When Cr2CoGe (F-43m, no. 216) is calculated with PBEsol+DMFT, the calculated band gap is 0.0 eV. We ran mBEEF on Ti5Ir3 (Im-3m, no. 229) and found that its volume is 15 Å³/atom.